Calculated properties

PBEsol + Landauer transport predicts that C segregated to the Σ3 (112)[1-10] coherent twin STGB in body-centred cubic Mo (interstitially segregated, 2.74 solute atoms per square nanometre) (remark: the same calculation in r2SCAN missed its lab check on pure metals' clean boundaries) has a specific resistance added to the clean boundary's of 0.094 fΩ m², a specific resistance of 0.735 fΩ m², a mean electron reflection probability of 47.7 % and a Landauer conductance per area of 0.6485 ×10¹⁵ S/m².
r2SCAN + Landauer transport gives W solute at the (11-23)[1-100] STGB in hcp Ru (substitutional at Ru site, 3.63 solute atoms/nm²) (remark: this method missed its lab check on pure metals' clean boundaries; may not be converged) a specific resistance added to the clean boundary's of 0.024 fΩ m², a specific resistance of 0.673 fΩ m², a mean electron reflection probability of 54.0 % and a Landauer conductance per area of 0.8016 ×10¹⁵ S/m².